Formula & System & Method & Remark & Gibbs free energy of the reactant complex relative to the separated reactants at 25 °C [kJ/mol] & G$_{rel}$ of the 1st TS (Si–F formation with 3-fold H transfer, 25 °C, separated reactants as reference) [kJ/mol] & Gibbs free energy of the first intermediate (adduct) relative to the separated reactants at 25 °C [kJ/mol] & Free energy of intermediate 2 (an adduct) with respect to the isolated reactants at 25 °C [kJ/mol] & ΔG‡(TS2) with respect to the separated reactants for Si–O bond scission at 25 °C [kJ/mol] & Product-complex free energy at 25 °C, referenced to the free reactants [kJ/mol] \\
\hline
aqueous HF + HCl etch step that breaks the Si-O bond of the SiO$_2$ model cluster Si(OSiH$_3$)(OH)$_2$-OH & 3 extra explicit H2O, [preassociated etchant] = 1 M, associative mechanism & DLPNO-CCSD(T)/CBS//B3LYP-D4 plus ωB97M-V/SMD solvation & this method missed its lab check & 15.4 & 64.8 & 15.8 & 13.9 & 19.3 & -16.2 \\